Simulation summary

Q: What does r2SCAN+rVV10 shifted to the HSE06 gap give for triclinic C15H14O5S (P-1, #2)?
A: The refractive index at long wavelengths is 1.77, the electronic permittivity is 3.12, the refractive index at 589 nm is 1.82, the birefringence at long wavelengths is 0.337, the birefringence at 589 nm is 0.384 and the Abbe number is 19.

Q: What does DFT-r2SCAN give for Sr4IrSn (C2/c)?
A: The mean Bader basin volume (Sr) is 25.9 Å³, the mean Bader basin volume (Ir) is 41.4 Å³ and the mean Bader basin volume (Sn) is 68.0 Å³.